Computed values

* amorphous Si₃N₄ with NH₂ and NH surface densities of 4.3 and 4.3 nm⁻², respectively, C atom (bonded to 3 H and In; one of 3 alike) of intact adsorbed InMe3, adsorbate coverage of 0.86 per nm²: HSE06 ΔSCF on r2SCAN+rVV10 geometries (remark: its lab check passed, but had no case like this; one small patch, and a learned potential made the glass; the surface is metastable, as it has a lower form; at best metastable, as a reacted form is lower) C 1s binding energy (referenced to the vacuum level of the adsorbate-free surface, calibrated to one measured line) 287.36 eV
* LiNbO3-type lithium tantalate, B dopant on a Ta site (B(Ta)): G0W0 from r2SCAN + r2SCAN relaxation energies (remark: the carriers may be the host's own; a charge may not be stable; the host's gap is unsure; the carriers probably lie mostly on the host's atoms; a doubtful quasiparticle; not converged with the cell's size; not checked against measurements) (+4/+3) level relative to the valence band maximum 0.01 eV
* the gas-phase ion-pair formation e⁻ + Ta(OH)4 → Ta(OH)3⁺ + OH⁻ + e⁻: ωB97M-V//ωB97X-D3(BJ) (remark: not checked against measurements) thermochemical reaction threshold ΔE(0 K) 9.00 eV
* amorphous In-Ga oxide (In:Ga = 1:1), O atom (neighbours Ga at 2.02 Å (which has 5 O), In at 2.17 Å (5 O), In at 2.19 Å (6 O), Ga at 2.27 Å (4 O); 2.37 Å from the defect) at an O vacancy (charge 0; the missing O was bonded to 3 In and 1 Ga; nearest metals Ga at 1.8 Å, In at 1.8 Å, In at 2.2 Å, In at 2.5 Å and Ga at 3.3 Å): r2SCAN with half a core hole (remark: such values missed their lab check; a learned potential made the glass) shift in the O K-edge absorption threshold with respect to the same atom without the defect -0.66 eV, centre-of-gravity shift of the O K-edge absorption spectrum with respect to the same atom in the defect-free cell -0.29 eV
* a-SiO₂ with an areal fluorine density of 4.1×10¹⁴ cm⁻², reaction Si* + F* + H(Me2amd)(g) → Si(Me2amd)* + HF(g) (Me2amd = N,N'-dimethylacetamidinate) at a top Si atom (originally bonded to 3 O and 1 F), in-plane supercell area: 1.45 nm2: HSE06-D3(BJ)//r2SCAN+rVV10 (remark: not checked against measurements; a state may be metastable; one patch of a glass that a learned potential made) energy change on ligand uptake 0.36 eV
* adsorbate-free Mo(110), C atom (in C12H11Mo; bonded to 2 C, and to 3 Mo of the surface) of reacted Mo(C6H6)2 (split into C12H11Mo (on Mo) and H (on Mo)), adsorbate coverage of 0.89 per nm²: RPBE ΔSCF on r2SCAN+rVV10 geometries (remark: its lab check passed, but had no case like this; other products may be lower) Fermi-referenced C 1s XPS binding energy calibrated to a single measured peak 283.60 eV
* one N atom replacing one O atom in amorphous In-Zn oxide (In:Zn atomic ratio 1:1), on a host O site, original nearest neighbours Zn (1.87 Å), Zn (1.95 Å) and In (2.03 Å): HSE06 (remark: a learned potential made the glass; not checked against measurements, and a related check on crystals missed; one site in one model) (+1/−1) level relative to the valence band maximum 1.67 eV
* hcp Ru (11-22)[1-100] symmetric tilt boundary: r²SCAN (remark: this method missed its lab check) γGB 0.768 J m-2, ΔV/A 0.13 Å
* amorphous In-Ga-Zn oxide (In:Ga:Zn = 2:1:1), Ga atom (neighbours O at 1.83, 1.84, 1.89, 2.02 and 2.25 Å; nearest metal Zn at 2.96 Å), defect-free, quenched sample 6: LAK ΔSCF on r2SCAN geometries (remark: not checked against measurements; a learned potential made the glass) Ga 2p BE shift vs. mean Ga BE of the defect-free film -0.25 eV
* the gas-phase dissociative ionization e⁻ + C2Cl4 → CCl2⁺ + CCl2 + 2 e⁻, parent molecule: tetrachloroethylene: PBE0-D3(BJ)//ωB97X-D3(BJ) thermochemical reaction threshold ΔE(0 K) 14.07 eV
* the aqueous cleavage of the Si-O bond of Si(OSiH3)3-OSiH3 (a cluster model of SiO2) by H3PO4, 3 further explicit waters, etchant at 1 mol/L, associative path: ωB97M-V/SMD//B3LYP-D4 (remark: this method missed its lab check) gas-phase electronic energy term in the Gibbs free energy barrier ΔG‡ at 25 °C -79.0 kJ/mol, ΔΔG‡_solv (continuum model, 25 °C) 70.6 kJ/mol, zero-point vibrational energy (ZPVE) contribution to the Gibbs energy of activation at 25 °C 9.3 kJ/mol, ΔH_therm contribution to ΔG‡(25 °C) -8.7 kJ/mol, entropic contribution (−TΔS‡) to the Gibbs free energy of activation at 25 °C 84.2 kJ/mol
* clean GaAs(001)-β2(2×4), reaction H2O(g) → OH* + H* (dissociative adsorption) at the two atoms of one dimer (bare As and bare As), the dimer is a top one, 2.55 nm² cell: r2SCAN+rVV10 (remark: not checked against measurements) adsorption energy prior to reaction, negative for binding -0.89 eV, E_rxn (product vs. separated reactants) 1.06 eV
* Cu (copper) in Fm-3m, native Cu interstitial (Cuᵢ), near-⟨100⟩ Cu-Cu split interstitial on the Cu site: PBEsol + dilute-defect thermodynamics with r2SCAN vibrations (remark: not checked against measurements) log₁₀ of the thermal-equilibrium defect concentration at 400 °C, in defects per lattice site -21.0
* CH₃CH(CH₃)O* → CH₃C(CH₃)O* + H* step on the Al-terminated γ-TiAl(110) slab: harmonic transition-state theory on RPBE//rev-vdW-DF2 log10 of the forward rate coefficient in s⁻¹ at 200 °C -7.3, log10 of the forward rate coefficient in s⁻¹ at 300 °C -3.9, log10 of the forward rate coefficient in s⁻¹ at 400 °C -1.5, common logarithm of the rate constant of the back reaction in s⁻¹ per site, at 300 °C and unit coverages 1.1
* 4H-silicon carbide in P6₃mc, La dopant on a C site (La(C)), 4H stacking, hexagonal C position, Q = -1, La relaxed off-centre, free-carrier scattering not included, N_def = 1·10²⁰ cm⁻³, orientation-averaged: r2SCAN + T-matrix and Boltzmann transport (remark: this method missed its lab check on dopants that give free carriers; the defect's scattering is probably a little low) κL (300 K, defect IFC perturbation only) 192 W/m-K
* CGeTi₂ MAX phase, geometry optimized at the r²SCAN level: LAK + Boltzmann transport with a constant mean free path (remark: the same calculation in r2SCAN missed its lab check) Hall carrier density at 295 K from the absolute value of the average Hall coefficient 3.71 ×10²² cm⁻³, 295 K Hall mobility per nm of MFP 1.35 cm2/V·s